DFT results

Crystal & Space group & System & Theory & Remark & Result \\
\hline
CaMoO$_3$ & P2$_1$/c, no. 14 & (010)-oriented surface, top layer 2 O, then O, from the bulk band edges & r²SCAN+U & - & electron affinity χ 2.88 eV \\
VS & Cmcm, no. 63 & (100)-oriented surface, top layer S, then V & DFT (r2SCAN) & - & filled surface-state position with respect to the VB maximum 0.10 eV; depth of empty surface states below the conduction band minimum 0.46 eV; direction-averaged surface stress (tensile positive) 0.6 N/m \\
RbTi$_2$Br$_9$ & P2/c, no. 13 & F incorporated on the Br sublattice (FBr), site 2f at 0.5 0.46 0.25, in equilibrium with the phases into which the crystal would decompose & r²SCAN+rVV10 with HSE06 band edges & - & E$_{form}$ (E$_F$ at midgap) 0.42 eV \\
α-quartz SiO$_2$ & - & interstitial Al diffusion, 3+ charge state & DFT (r2SCAN) & this method missed its lab check & [0 0 1] migration barrier 0.18 eV \\
SrBiS$_2$F & P4/nmm, no. 129 & La incorporated on the Sr sublattice (LaSr) & hybrid DFT (HSE06) & further charges may be stable; By its imaginary polar vibration the perfect crystal would distort at 0 K, and these numbers are for the undistorted form & (+/0) defect level above the top of the valence band 1.22 eV; (+/0) defect level below the bottom of the conduction band 0.00 eV \\
Rh$_2$CuGe & Fm$\bar{3}$m, no. 225 & (100)-oriented surface, top layer half a layer of CuGe, then 2 Rh & DFT (r2SCAN) & - & direction-averaged surface stress (tensile positive) 2.1 N/m \\
tetragonal AgGaS$_2$ & - & (101)-oriented surface, top layer S, then Ga, from the bulk band edges & DFT (r2SCAN) & - & electron affinity χ 4.56 eV \\
SrAu2O4 & I41/a & (121) surface, ending in Au over O, from the bulk band edges & hybrid DFT (HSE06) & - & ionization energy 7.07 eV \\
PuNi$_5$ & P6/mmm, no. 191 & (10$\bar{1}$0)-oriented surface, top layer Ni, then 2 Ni & DFT (r2SCAN) & - & WF 4.85 eV \\
Y2Pt & Pnma & (100) surface, ending in half a plane of Y over Y and, on the other side, ending in half a plane of Y over Y and Pt & DFT (r2SCAN) & - & surface energy γ̄ (mean of top and bottom surfaces) 1.24 J/m^2; tensile surface stress averaged over both faces and all in-plane directions 2.1 N/m \\
CuBe2GaS4 & I-42m & (110) surface, ending in CuGaS2 over Be2S2, from the bulk band edges & hybrid DFT (HSE06) & - & ionization energy 6.13 eV \\
Zn$_{0.5}$Fe$_{0.5}$Cr$_2$O$_4$ & Fd$\bar{3}$m, no. 227 & chemically disordered alloy & r²SCAN+U & - & average volume per atom 10.4 Å^3/atom \\
YP$_5$ & P2$_1$/m, no. 11 & N incorporated on the P sublattice (NP), site 2e at 0.28 0.25 0.89, in the growth that favours it most & r²SCAN with HSE06 band edges & - & E$_{form}$ at the VBM (q = +1) 2.01 eV; E$_{form}$ at the VBM (q = 0) 1.58 eV \\
zircon-type LuVO4 & I41/amd & O vacancy & r²SCAN with HSE06 band edges & further charges may be stable & (+/0) defect level above the top of the valence band 3.60 eV; (+/0) defect level below the bottom of the conduction band 0.88 eV \\
PbS & Pnma, no. 62 & (011)-oriented surface, top layer Pb, then S & r²SCAN+rVV10 & - & direction-averaged surface stress (tensile positive) 0.3 N/m \\
Y$_6$GaAl$_2$ & Immm, no. 71 & (101)-oriented surface, top layer half a layer of Ga, then Y & DFT (r2SCAN) & - & WF 3.32 eV \\